DFT results

Crystal & Symmetry & Functional & Calculated band gap [eV] \\
\hline
tetragonal SrCaCr$_2$O$_8$ & I-4m2 & HSEsol & 3.89 \\